Task: estimate the DFT (r2SCAN) result for Y4N2Te3 [C2/m, No. 12].
Answer: heat of formation -1.8 eV atom⁻¹

Task: estimate the LDA against the same mixture relaxed again result for Ba8ScHf3Ta4O24 [Pm-3m, No. 221] (compare: mixture).
Answer: formation energy with respect to competing phases (LDA) -6 meV atom⁻¹

Task: estimate the r2SCAN+U ΔSCF, scaled to measurement result for Ba2MgS3 [Pnma, No. 62].
Answer: est. first 4f-to-5d transition energy of Ce(III) in absorption 3.02 eV

Q: What does DFT (r2SCAN) give for Ni7Co2O9 [Fm-3m, No. 225]?
A: The ρ is 6.81 g/cm^3, the energy above the convex hull of competing phases is 31 meV atom⁻¹ and the cohesive energy is 4.90 eV atom⁻¹.

Q: What does DFT (r2SCAN) give for Ba3AgCrN3 [P63/m, No. 176]?
A: The magnetization M is 0.0 μ_B/atom.

Q: What does DFT (r2SCAN) give for ScHf6TiN10 [P-1]?
A: The magnetization M is 0.0 μ_B/atom.

Q: What does DFT (r2SCAN) give for Ta6Au5C4 [P3m1]?
A: The ρ is 16.26 g/cm^3, the energy above the convex hull of competing phases is -9 meV atom⁻¹, the cohesive energy is 6.84 eV atom⁻¹ and the electronic DOS g(E_F) is 0.30 per eV per atom.

Q: What does DFT (r2SCAN) give for a (001)-oriented surface of OsIrSiP3 [Pm, No. 6]?
A: The surface energy σ is 1.8 J/m^2.

Q: What does DFT (r2SCAN) give for Li2SrSiO4 [Ama2]?
A: The mean atomic volume is 11 Å³ per atom.

Q: What does PBEsol, at the excited state's structure give for Ca3Gd9Al13Si7O44N4 [C2, No. 5]?
A: The energy depth of the 5d state of trivalent cerium below the conduction-band edge is 0.75 eV.

Task: estimate the band alignment in G0W0 (on r2SCAN's bands) result for a (010)-oriented surface of PbTiSnO6 [Pca21, No. 29] (remark: about 0.8 eV less on a face of like energy).
Answer: ionisation potential of the most stable crystal face from one-shot GW 8.84 eV and G0W0 electron affinity 6.27 eV

Q: What does r2SCAN+rVV10 give for Cu2InGaTe2Se2 [C2]?
A: The heat of formation is -0.4 eV atom⁻¹.

Q: What does r2SCAN+U give for FeTiTaO6 [Ima2, No. 46]?
A: The maximum local moment m_max is 3.87 μ_B, the μ_0M is 0.00 T and the energy of the lowest non-ferromagnetic order relative to the ferromagnetic state is -120.5 meV per magnetic atom.

Q: What does r2SCAN+rVV10 give for BaCu2SiTe2Se2 [P3121, No. 152]?
A: The heat of formation is -0.7 eV atom⁻¹.

Task: estimate the DFT (r2SCAN) result for Ti2NS2 [R-3m, No. 166].
Answer: heat of formation -1.6 eV atom⁻¹

Task: estimate the r2SCANh result for Ba6SrPtSn8O24 [Amm2].
Answer: heat of formation -2.3 eV atom⁻¹